First-principles data

Task: estimate the MACE-MPA-0 (machine-learned potential) result for Co2YGe2 (I4/mmm) (under biaxial strain of +1.5% in the (001) plane).
Answer: average volume per atom 16.2 A^3/atom